Computed values

| Compound | Space group | Case | Method | Result |
|---|---|---|---|---|
| Sr2CuO3 | Immm | C substituting for O (next to 2 Cu), 16.7% C | PBEsol+DMFT | maximum dynamically screened moment of a d shell in the paramagnetic state 0.000 μB; maximum instantaneous local moment of a d shell 0.519 μB |
| Nb7AlB6 | #2 | widely separated impurity pair | HSE12 | density of states N(E) averaged over approximately E_F ± 0.4 eV 0.194 states/eV per atom |